{"compound": "antimony-doped SiGe (F-43m) with a dopant concentration of 2.2×10²⁰ atoms/cm³ (0.926% of the germanium replaced)", "system": "ordered alloy, neutral dopants in a periodic supercell, undoped r2SCAN lattice parameters, without SOC", "method": "TASK on r2SCAN geometries", "remark": "not checked against measurements", "folding-corrected band slope dE/dk at the Fermi surface relative to the undoped band's": 0.97, "unfolded spectral weight at the Fermi level [%]": 97, "Sb character of the band at the Fermi surface [%]": 2.7, "site-projected band weight at the Fermi surface (replaced atom, before doping) [%]": 0.5}
{"compound": "Sb-doped Si₃Ge (P-4m2, 3.12% of Ge sites substituted, 3.8×10²⁰ cm⁻³)", "system": "ordered alloy, neutral dopants in a periodic supercell, undoped r2SCAN lattice parameters, without SOC", "method": "LAK on r2SCAN geometries", "remark": "not checked against measurements", "folding-corrected band slope dE/dk at the Fermi surface relative to the undoped band's": 1, "unfolded spectral weight at the Fermi level [%]": 96, "Sb character of the band at the Fermi surface [%]": 4.6, "site-projected band weight at the Fermi surface (replaced atom, before doping) [%]": 1.3}
{"compound": "Sb-doped 4H-SiC (P6₃mc, 1.3×10²¹ cm⁻³, 2.78% of C sites substituted)", "system": "charge-neutral periodic doping, hexagonal site bonded to 4 silicon atoms, cell fixed to the undoped r2SCAN lattice, dopant site symmetry 3m, no spin-orbit interaction", "method": "TASK on r2SCAN geometries", "remark": "not checked against measurements; another form is close in energy, and other methods may prefer it; the mass is rough, as the band is strongly mixed", "folding-corrected band slope dE/dk at the Fermi surface relative to the undoped band's": 0.96}
{"compound": "Fd-3m Si_(1−x)As_x with x = 0.781% (3.9×10²⁰ substitutional As atoms per cm³)", "system": "periodically repeated neutral dopants, lattice constants fixed at the undoped r2SCAN values, no SOC", "method": "TASK on r2SCAN geometries", "remark": "not checked against measurements", "folding-corrected band slope dE/dk at the Fermi surface relative to the undoped band's": 0.98, "unfolded spectral weight at the Fermi level [%]": 87, "As character of the band at the Fermi surface [%]": 3.9, "site-projected band weight at the Fermi surface (replaced atom, before doping) [%]": 0.8}
{"compound": "Ge (Fd-3m) with C on 3.12% of the Ge sites (1.4×10²¹ cm⁻³)", "system": "periodic array of neutral dopants, at the undoped r2SCAN lattice, no spin-orbit coupling, conduction band edge taken at L", "method": "r²SCAN", "remark": "not checked against measurements; the doped cell is a semimetal", "doped-to-undoped conduction band velocity ratio at the filling level for one electron per dopant, corrected for supercell band folding": 0.93, "conduction-band unfolding weight at the nominal Fermi energy for one electron per impurity [%]": 75, "C character of the conduction band at the Fermi level corresponding to one electron per dopant [%]": 5.7, "pre-doping CB weight on the replaced atom at E_F for 1 e⁻ per dopant [%]": 3.1}
{"compound": "silicon-doped InAs (F-43m) with a dopant concentration of 6.6×10²⁰ atoms/cm³ (3.7% of the indium replaced)", "system": "periodically arranged neutral impurities, cell dimensions from r2SCAN+rVV10 for the undoped crystal, no spin-orbit interaction", "method": "LAK on r2SCAN geometries", "remark": "not checked against measurements; the band is ill-defined at some k-points", "folding-corrected band slope dE/dk at the Fermi surface relative to the undoped band's": 0.90, "unfolded spectral weight at the Fermi level [%]": 78, "Si character of the band at the Fermi surface [%]": 3.7, "site-projected band weight at the Fermi surface (replaced atom, before doping) [%]": 2.4}
{"compound": "Fd-3m Si_(1−x)As_x with x = 1.85% (9.2×10²⁰ substitutional As atoms per cm³)", "system": "periodically repeated neutral dopants, lattice constants fixed at the undoped r2SCAN values, no SOC", "method": "r²SCAN", "remark": "not checked against measurements", "folding-corrected band slope dE/dk at the Fermi surface relative to the undoped band's": 0.98, "unfolded spectral weight at the Fermi level [%]": 96, "As character of the band at the Fermi surface [%]": 4.7, "site-projected band weight at the Fermi surface (replaced atom, before doping) [%]": 1.9}
{"compound": "InGaZnO4 (R3m) with Sb on 4% of the Ga sites (4.9×10²⁰ cm⁻³)", "system": "crystal with Ga and Zn in separate layers, periodic array of neutral dopants, at the undoped r2SCAN lattice, no spin-orbit coupling", "method": "TASK on r2SCAN geometries", "remark": "not checked against measurements", "doped-to-undoped conduction band velocity ratio at the filling level for one electron per dopant, corrected for supercell band folding": 0.93, "conduction-band unfolding weight at the nominal Fermi energy for one electron per impurity [%]": 85, "Sb character of the conduction band at the Fermi level corresponding to one electron per dopant [%]": 2.5, "pre-doping CB weight on the replaced atom at E_F for 1 e⁻ per dopant [%]": 0.8}